DFT results

spinel nickel orthogermanate was studied in PBE+U, where its formation energy per atom equals -1.68 eV per atom. Al2 O6 Pb1 Zr1 (space group I-42m) was studied in revTPSS, where its calculated direct gap Eg,dir equals 2.822 eV.